DFT results

Compound & Symmetry & Case & Method & Remark & Surface energy [J/m2] \\
\hline
Al$_3$Cr & P6$_3$/mmc & (0001) surface plane, 9.1 Å thick & DFT (r2SCAN) & doubtful & 1.1 \\
GaNa$_4$I$_5$ & C2/m & (100) surface plane, 6.6 Å thick & hybrid DFT (HSE06) & - & 0.3 \\
SnTi$_4$Te$_8$ & F$\bar{4}$3m & (001) surface plane, 11.2 Å thick & DFT (PBEsol) & - & 0.3 \\
InAu$_4$Sc$_5$ & P4/mmm & (101) surface plane, 6.6 Å thick & DFT (LDA) & doubtful: it includes the strain energy of another functional's geometry & 1.7 \\
BaPtZn3 & I4mm & (100) surface, 8.8 Å film & PET-OMAD-S (machine-learned potential) & doubtful: the cells may differ in a second way, such as a distortion that only some of them made, so their differences needn't come from the stated change & 0.6 \\
Zn$_4$Ca$_5$Sr & P4/mmm & (110) surface plane, 7.8 Å thick & DFT (r2SCAN) & - & 0.6 \\
rock-salt YS & Fm-3m & (001) surface, 10.9 Å film & r2SCAN+SOC & doubtful: it includes the strain energy of another functional's geometry & 0.7 \\
AlCoGe & P4/nmm & (100) surface plane, 9.7 Å thick & PET-OMat-S (machine-learned potential) & - & 1.3 \\
AgPd$_4$Ca$_5$ & P4/mmm & (101) surface plane, 10.3 Å thick & hybrid DFT (HSE06) & doubtful: it includes the strain energy of another functional's geometry & 1.1 \\
Al$_4$Cu$_3$ & R$\bar{3}$m & (11$\bar{2}$0) surface plane, 5.6 Å thick & PET-OMat-S (machine-learned potential) & - & 1.1 \\
Ti$_2$Zr$_2$N$_3$ & C2/m & (001) surface plane, 10.2 Å thick & r2SCAN+rVV10+SOC & doubtful: it includes the strain energy of another functional's geometry & 2.4 \\
Rb2LiAlF6 & P-3m1 & (11-20) surface, 8.8 Å film & DFT (PBEsol) & - & 0.3 \\
Al$_2$SiSe & I$\bar{4}$2d & (110) surface plane, 4.0 Å thick & SevenNet-l3i5 (machine-learned potential) & - & 0.5 \\
TaNb2Co9 & R-3m & (0001) surface, 12.3 Å film & hybrid DFT (HSE06) & doubtful: it includes the strain energy of another functional's geometry & 0.3 \\
InBi & Pmmn & (010) surface, 16.9 Å film & PET-OMat-S (machine-learned potential) & - & 0.2 \\
IrSrSi & P4/nmm & (100) surface plane, 8.2 Å thick & DFT (r2SCAN) & - & 1.2 \\